formula; space group; case; functional; remark; result
monoclinic hafnium oxide; P2_1/c; interstitial Ni atom, charge +1, spin 1/2, about Ci symmetry, nucleus: Ni with 4 O at 1.98 to 1.99 Å and 2 Hf at 2.47 to 2.48 Å, part of the defect and with the most spin; PBEsol on HSE06 geometries; not checked against measurements; quadrupole coupling eQVzz/h of ⁶¹Ni -18.1 MHz
amorphous InGaZnO4 of low density (5.53 g/cm³); -; "interstitial H (charge 0; as H on metal; nearest metals Zn at 1.7 Å, In at 2.4 Å, Zn at 2.7 Å, Zn at 3.0 Å and Zn at 3.8 Å)"; HSE06 on r2SCAN geometries; "not checked against measurements; a learned potential made the glass; the structure isn't a minimum in HSE06; this form is never the stable one in HSE06"; "standard deviation of the whole ESR pattern from In, Ga and H hyperfine splittings 22.4 mT; standard deviation of the whole ESR pattern from In, Ga and H hyperfine splittings (without the nucleus that adds most) 15.1 mT; participation ratio of the spin (as a share of a cell of about 170 atoms) 0.034"
Si4O5N2-covered Si(001); -; "Si atom (bonded to 3 Si at 2.35 to 2.45 Å; 2.4 Å from the defect's centre; 3.3 Å into the Si from the interface) at a Si vacancy (charge -1; spin moment 1 μB; 1.8 Å into the Si from the interface) in a stack"; PBEsol ΔSCF on HSE06 geometries; "atoms' shifts narrowly missed their lab check; one small model of the interface; the mean of any spin-split line; the frozen core made Si's shifts 12% too large in test molecules"; core-level Si 2p binding-energy shift (relative to the mean line inside the Si without the defect) -0.72 eV
BN; F-43m; In on B's site at the coherent twin boundary on (111), a rotation twin, charge 0; r2SCAN meta-GGA; not checked against measurements; "segregation energy (on the site nearest the fault plane, negative if bound) -0.237 eV; segregation energy (on the lowest site near the fault, negative if bound) -0.333 eV; change in the fault energy per 1% of sites (estimated for a dilute random solution) -8.7 mJ/m²"